First-principles data

| Compound | Space group | Case | Functional | Remark | Result | experiment |
|---|---|---|---|---|---|---|
| MgCdZnSe3 | Imm2 | Al substituting for Zn, 1 in 5 | r2SCAN meta-GGA | - | lattice parameter a 4.193 Å; lattice constant b 4.185 Å; c-axis length 17.95 Å; average distance from the dopant site to its 4 nearest neighbors 2.439 Å; volume change per atom 1.474 % | - |
| Heusler TaCo2Al | - | Mn dopant on a Co site, substituted fraction x = 1/16 | r2SCAN meta-GGA | doubtful | lattice parameter a 5.921 Å; average distance from the dopant site to its 8 nearest neighbors 2.559 Å; volume change per atom 0.010 % | - |
| NbPd2 | Immm | In dopant on a Nb site, substituted fraction x = 1/9 | r2SCAN meta-GGA | - | lattice parameter a 2.870 Å; lattice constant b 3.883 Å; c-axis length 8.455 Å; average distance from the dopant site to its 12 nearest neighbors 2.842 Å; volume change per atom 0.819 % | - |
| rhombohedral Y2Ni7 | - | - | r2SCAN meta-GGA | - | lattice parameter a 4.897 Å; c-axis length 35.92 Å; mass density 7.862 g/cc; avg. NN distance rNN 2.505 Å; average distance d_avg from Y to the 16 nearest atoms 3.001 Å | a = 4.949, c = 36.23 Å (Gd2Co7 type, powder) |
| HfCuZn | P31m | In dopant on a Zn site, substituted fraction x = 1/9 | r2SCAN meta-GGA | - | lattice parameter a 6.808 Å; c-axis length 3.562 Å; average distance from the dopant site to its 12 nearest neighbors 2.888 Å; volume change per atom 1.698 % | - |
| Ni3InSn2 | P6/mmm | Pb substituting for In, 1 in 6 | r2SCAN meta-GGA | - | lattice parameter a 5.288 Å; c-axis length 4.233 Å; average distance from the dopant site to its 6 nearest neighbors 2.664 Å; volume change per atom 0.515 % | - |
| Sc3Ga3Al2N8 | Cmm2 | - | r2SCAN meta-GGA | - | lattice parameter a 6.506 Å; lattice constant b 6.520 Å; c-axis length 9.212 Å | - |
| Li2NbOsO6 | R-3 | - | r2SCAN meta-GGA | not the ground state | lattice parameter a 5.121 Å; c-axis length 13.63 Å | - |
| Hg2Zn3Se3Te2 | Cm | - | HSE06 hybrid DFT | - | lattice parameter a 14.23 Å; lattice constant b 4.277 Å; c-axis length 10.48 Å; mass density 6.516 g/cc; avg. NN distance rNN 2.552 Å; conventional unit cell angle β 119.5 ° | - |
| MgCdSTe | I2_12_12_1 | P dopant on a S site, substituted fraction x = 1/8 | r2SCAN meta-GGA | - | lattice parameter a 6.089 Å; lattice constant b 6.101 Å; c-axis length 12.45 Å; average distance from the dopant site to its 4 nearest neighbors 2.504 Å; volume change per atom 0.228 % | - |
| In3Ga2P2As3 | Imm2 | Ge dopant on a Ga site (next to 4 As), substituted fraction x = 1/6 | r2SCAN meta-GGA | - | lattice parameter a 4.142 Å; lattice constant b 4.152 Å; c-axis length 29.43 Å; average distance from the dopant site to its 4 nearest neighbors 2.534 Å; volume change per atom 1.078 % | - |
| Rb2OsF2Br4 | C2/m | - | HSE06 hybrid DFT | - | lattice parameter a 12.12 Å; lattice constant b 7.664 Å; c-axis length 7.494 Å | - |
| Ta8V | I4/mmm | Sc substituting for Ta (14-fold site), 1 in 24 | r2SCAN meta-GGA | - | lattice parameter a 9.873 Å; c-axis length 3.272 Å; average distance from the dopant site to its 14 nearest neighbors 3.087 Å; volume change per atom 1.075 % | - |
| TaCoSi | F-43m | Nb dopant on a Ta site, substituted fraction x = 1/8 | r2SCAN meta-GGA | - | lattice parameter a 5.593 Å; average distance from the dopant site to its 4 nearest neighbors 2.421 Å; volume change per atom 0.048 % | - |
| BaYBSe4 | P2_1/m | - | r2SCAN meta-GGA | - | lattice parameter a 6.472 Å; lattice constant b 6.723 Å; c-axis length 8.622 Å | - |
| MgV2O4 | I4_1/amd | Cr dopant on a vanadium site, substituted fraction x = 1/8 | r2SCAN meta-GGA | - | lattice parameter a 5.896 Å; c-axis length 8.492 Å; average distance from the dopant site to its 6 nearest neighbors 1.999 Å | - |
| stannite copper manganese tin selenide | - | Pb dopant on a Sn site, substituted fraction x = 1/4 | r2SCAN meta-GGA | - | lattice parameter a 5.773 Å; c-axis length 11.46 Å; average distance from the dopant site to its 4 nearest neighbors 2.748 Å; volume change per atom 0.758 % | - |
| La2ScPd4Si3 | C222 | As dopant on a Si site (5-fold site), substituted fraction x = 1/9 | r2SCAN meta-GGA | - | lattice parameter a 6.073 Å; lattice constant b 6.095 Å; c-axis length 10.49 Å; average distance from the dopant site to its 5 nearest neighbors 2.638 Å; volume change per atom 0.667 % | - |
| Zr3Fe2Ir | P4/mmm | Cu dopant on an Ir site, substituted fraction x = 1/4 | DFT (PBEsol) | - | lattice parameter a 3.172 Å; c-axis length 9.554 Å; average distance from the dopant site to its 8 nearest neighbors 2.793 Å; volume change per atom -0.505 % | - |
| BaInTeO6 | P312 | - | DFT (PBEsol) | - | lattice parameter a 5.472 Å; c-axis length 5.604 Å | - |
| HfTi4C5 | I4/m | - | r2SCAN meta-GGA | - | lattice parameter a 6.951 Å; c-axis length 4.406 Å; mass density 6.708 g/cc; avg. NN distance rNN 2.157 Å; shortest interatomic distance d_min 2.146 Å | - |
| ZrIrNiAl | F-43m | - | r2SCAN meta-GGA | - | lattice parameter a 6.230 Å; mass density 10.14 g/cc; avg. NN distance rNN 2.698 Å; shortest interatomic distance d_min 2.698 Å | - |
| anatase TiO2 | I41/amd | Y substituting for Ti, 1 in 18 | HSE06 hybrid DFT | - | lattice parameter a 3.785 Å; c-axis length 9.712 Å; average distance from the dopant site to its 6 nearest neighbors 2.170 Å; volume change per atom 2.617 % | - |
| La4Ag3Zn | P4/mmm | - | r2SCAN meta-GGA | - | lattice parameter a 3.800 Å; c-axis length 15.21 Å | - |